First-principles data

N-on-O substitutional defect near the amorphous Al2O3/amorphous InGaZnO4 heterointerface, 0.4 Å into the amorphous Al2O3 from interface 2, at a site bonded to 2 Al + 2 In, Fermi level at the VBM of amorphous InGaZnO4, against N2 molecules and O2 molecules; HSE06 (remark: one site in one model; not checked against measurements); ΔEf, charge state 0 5.23 eV; ΔEf, charge state -1 6.95 eV
V_O near the a-HfO2/1L-WS2 interface, 6.1 Å from interface 2 on the amorphous HfO2 side, site bound to 3 Hf, Fermi energy at the valence band edge of the WS2 monolayer, chemical potential from molecular O2; r2SCAN+rVV10 (remark: one site in one model; a nearby site is lower; a lower state of another sort isn't counted; not converged with the cell's size; a lower structure may be missing; not checked against measurements); ΔEf, charge state +2 1.31 eV
AlH(CH3) adsorbate on the NiAl(110) slab with mixed Al–Ni termination and a pre-existing adlayer of 7.5 CH3 units per nm², slab area 0.94 × 10⁻¹⁴ cm² per cell; r2SCAN+rVV10//rev-vdW-DF2 (remark: the same calculation in rev-vdW-DF2 missed its lab check on clean surfaces; the layer rearranges into a lower form than its reference); formation energy from bulk Al and gaseous CH4 -0.40 eV; E_ads − E_ads(clean surface), positive if weaker 0.27 eV
near-interface oxygen interstitial in SiO2/4H-SiC(1-100), 1.8 Å into the 4H-SiC from interface 2, bonded to 1 C + 1 Si at charge +2, bonded to 3 Si at charge -2, Fermi level at the VBM of 4H-SiC, against O2 molecules; r2SCAN (remark: one site in one model; includes a wider rearrangement of the stack; not checked against measurements); ΔEf, charge state -1 2.98 eV